DFT results

1. BaCuSn₂S₄ in Cmcm: DFT-r2SCAN Ba 5p orbital occupancy per atom 6.0, normalized first moment of the occupied Ba 5p projected density of states about E_F -13.35 eV, Cu 3d orbital occupancy per atom 9.7, normalized first moment of the occupied Cu 3d projected density of states about E_F -2.19 eV, Sn 5s orbital occupancy per atom 1.7, normalized first moment of the occupied Sn 5s projected density of states about E_F -5.90 eV
2. L10 NiPt in P4/mmm: DFT-r2SCAN average Bader volume of Ni 9.9 Å^3, average Bader volume of Pt 16.4 Å^3
3. NiIn₂Se₄ in P1: r²SCAN+rVV10 elastic stiffness constant C45 1.1 GPa, elastic stiffness constant C46 -2.3 GPa, elastic stiffness constant C56 4.8 GPa
4. Ba₂ScZrSe₆ in Fm-3m: r²SCAN+rVV10 ε′(633 nm) 9.2, imaginary relative permittivity (2nk) at 633 nm 5.2
5. W₂Ga₃Al₄ in C2/m: DFT-r2SCAN ε_2 at 0.5 eV excluding the intraband (Drude) term 22, ε_2 at 0.75 eV excluding the intraband (Drude) term 20, ε_2 at 1 eV excluding the intraband (Drude) term 20, ε_2 at 1.25 eV excluding the intraband (Drude) term 20, ε_2 at 1.5 eV excluding the intraband (Drude) term 21, ε_2 at 2 eV excluding the intraband (Drude) term 20
6. Ba₂MgTe₃ in Pnma: r²SCAN+rVV10 average electron effective mass 0.42 mₑ
7. Ti₂Au₂C in R-3m: DFT-r2SCAN shear modulus 64.4 GPa, elastic modulus 170 GPa, Poisson ratio 0.32, calculated density 11.3 g/cm3, modulus of hydrostatic compression 156 GPa, universal anisotropic index 0.26
8. BaCuZn₂F₈ in P-1: r²SCAN+U volume per atom 14.5 A^3/atom